Computed values

Q: What does DFT-r2SCAN give for Hf$_{2}$C in Pnma?
A: The plasma energy ħω_p is 3.36 eV, the r.m.s. Fermi speed is 3.64 ×10⁵ m/s, the ρ$_{0}$ × λ is 17.0 ×10⁻¹⁶ Ω m², the minimum unscreened plasma frequency is 2.71 eV, the maximum plasma frequency is 4.36 eV and the ρ$_{0λ}$ along the best axis is 10.4 ×10⁻¹⁶ Ω m².

Task: estimate the DFT-r2SCAN result for Co$_{6}$Si$_{2}$B in P$\bar{6}$2m.
Answer: plasma energy ħω_p 2.17 eV, r.m.s. Fermi speed 1.91 ×10⁵ m/s, ρ$_{0}$ × λ 21.6 ×10⁻¹⁶ Ω m², minimum unscreened plasma frequency 0.81 eV, maximum plasma frequency 3.58 eV and ρ$_{0λ}$ along the best axis 8.31 ×10⁻¹⁶ Ω m²

Q: What does DFT-r2SCAN give for Ca$_{4}$PtIn in C2/c?
A: The plasma energy ħω_p is 2.42 eV, the r.m.s. Fermi speed is 3.32 ×10⁵ m/s, the ρ$_{0}$ × λ is 30.2 ×10⁻¹⁶ Ω m², the minimum unscreened plasma frequency is 2.17 eV, the maximum plasma frequency is 2.65 eV and the ρ$_{0λ}$ along the best axis is 25.8 ×10⁻¹⁶ Ω m².

Q: What does DFT-r2SCAN give for La$_{2}$Pt$_{6}$Si in C2/m?
A: The plasma energy ħω_p is 3.70 eV, the r.m.s. Fermi speed is 5.14 ×10⁵ m/s, the ρ$_{0}$ × λ is 19.7 ×10⁻¹⁶ Ω m², the minimum unscreened plasma frequency is 3.27 eV, the maximum plasma frequency is 4.00 eV and the ρ$_{0λ}$ along the best axis is 16.6 ×10⁻¹⁶ Ω m².

Task: estimate the DFT-r2SCAN result for ZrPd12In3 in P4/mmm.
Answer: plasma energy ħω_p 3.46 eV, r.m.s. Fermi speed 3.57 ×10⁵ m/s, ρ$_{0}$ × λ 17.5 ×10⁻¹⁶ Ω m², minimum unscreened plasma frequency 2.02 eV, maximum plasma frequency 3.99 eV and ρ$_{0λ}$ along the best axis 14.1 ×10⁻¹⁶ Ω m²

Q: What does DFT-r2SCAN give for Cu$_{4}$InAl in F$\bar{4}$3m?
A: The plasma energy ħω_p is 6.24 eV, the r.m.s. Fermi speed is 9.31 ×10⁵ m/s and the ρ$_{0}$ × λ is 12.4 ×10⁻¹⁶ Ω m².

Task: estimate the DFT-r2SCAN result for Ta$_{5}$NbW$_{6}$ in Immm.
Answer: plasma energy ħω_p 7.37 eV, r.m.s. Fermi speed 6.62 ×10⁵ m/s, ρ$_{0}$ × λ 6.89 ×10⁻¹⁶ Ω m², minimum unscreened plasma frequency 7.07 eV, maximum plasma frequency 7.89 eV and ρ$_{0λ}$ along the best axis 6.16 ×10⁻¹⁶ Ω m²

Task: estimate the DFT-r2SCAN result for Mg$_{2}$GaSn$_{2}$ in Cmc2$_{1}$.
Answer: plasma energy ħω_p 5.07 eV, r.m.s. Fermi speed 7.82 ×10⁵ m/s, ρ$_{0}$ × λ 16.4 ×10⁻¹⁶ Ω m², minimum unscreened plasma frequency 3.72 eV, maximum plasma frequency 5.96 eV and ρ$_{0λ}$ along the best axis 13.9 ×10⁻¹⁶ Ω m²

Task: estimate the DFT-r2SCAN result for La$_{3}$Pd$_{4}$Zn$_{4}$ in Immm.
Answer: plasma energy ħω_p 3.62 eV, r.m.s. Fermi speed 4.61 ×10⁵ m/s, ρ$_{0}$ × λ 18.1 ×10⁻¹⁶ Ω m², minimum unscreened plasma frequency 2.91 eV, maximum plasma frequency 4.37 eV and ρ$_{0λ}$ along the best axis 12.9 ×10⁻¹⁶ Ω m²

Q: What does DFT-r2SCAN give for CeFeGe3 in I4mm?
A: The plasma energy ħω_p is 2.82 eV, the r.m.s. Fermi speed is 3.43 ×10⁵ m/s, the ρ$_{0}$ × λ is 25.7 ×10⁻¹⁶ Ω m², the minimum unscreened plasma frequency is 2.69 eV, the maximum plasma frequency is 3.07 eV and the ρ$_{0λ}$ along the best axis is 18.9 ×10⁻¹⁶ Ω m².

Q: What does DFT-r2SCAN give for Ta$_{6}$Ni$_{16}$Ge$_{7}$ in Fm$\bar{3}$m?
A: The plasma energy ħω_p is 1.82 eV, the r.m.s. Fermi speed is 1.65 ×10⁵ m/s and the ρ$_{0}$ × λ is 28.8 ×10⁻¹⁶ Ω m².

Task: estimate the DFT-r2SCAN result for V$_{2}$Ni$_{3}$Ru$_{3}$ in Pmmm.
Answer: plasma energy ħω_p 4.08 eV, r.m.s. Fermi speed 3.47 ×10⁵ m/s, ρ$_{0}$ × λ 11.4 ×10⁻¹⁶ Ω m², minimum unscreened plasma frequency 2.76 eV, maximum plasma frequency 4.84 eV and ρ$_{0λ}$ along the best axis 7.69 ×10⁻¹⁶ Ω m²

Q: What does DFT-r2SCAN give for La$_{6}$Mg$_{23}$ in Fm$\bar{3}$m?
A: The plasma energy ħω_p is 2.02 eV, the r.m.s. Fermi speed is 2.29 ×10⁵ m/s and the ρ$_{0}$ × λ is 30.8 ×10⁻¹⁶ Ω m².

Q: What does DFT-r2SCAN give for Mg$_{2}$Ni$_{3}$Sn$_{3}$ in P6$_{3}$/mcm?
A: The plasma energy ħω_p is 5.07 eV, the r.m.s. Fermi speed is 6.42 ×10⁵ m/s, the ρ$_{0}$ × λ is 13.0 ×10⁻¹⁶ Ω m², the minimum unscreened plasma frequency is 5.07 eV, the maximum plasma frequency is 5.08 eV and the ρ$_{0λ}$ along the best axis is 12.4 ×10⁻¹⁶ Ω m².

Q: What does DFT-r2SCAN give for FeNiPt in C2?
A: The plasma energy ħω_p is 5.16 eV, the r.m.s. Fermi speed is 4.56 ×10⁵ m/s, the ρ$_{0}$ × λ is 11.1 ×10⁻¹⁶ Ω m², the minimum unscreened plasma frequency is 4.99 eV, the maximum plasma frequency is 5.26 eV and the ρ$_{0λ}$ along the best axis is 10.0 ×10⁻¹⁶ Ω m².

Q: What does DFT-r2SCAN give for SrPdPtSn$_{2}$ in P4/nmm?
A: The plasma energy ħω_p is 5.08 eV, the r.m.s. Fermi speed is 7.35 ×10⁵ m/s, the ρ$_{0}$ × λ is 14.3 ×10⁻¹⁶ Ω m², the minimum unscreened plasma frequency is 3.03 eV, the maximum plasma frequency is 5.84 eV and the ρ$_{0λ}$ along the best axis is 10.7 ×10⁻¹⁶ Ω m².